Computed values

- triclinic Hf2Sn4Ta2O13 [P1, No. 1]: r2SCAN meta-GGA formation energy from the elements -2.62 eV atom⁻¹
- orthorhombic ScGa4N5 [Pmn21, No. 31]: r2SCAN meta-GGA formation energy from the elements -0.93 eV atom⁻¹
- rhombohedral RbLi(NO3)2 [R-3, No. 148]: r2SCAN meta-GGA formation energy from the elements -1.02 eV atom⁻¹
- CrWO3 [R-3]: r2SCAN+U formation energy from the elements -1.98 eV atom⁻¹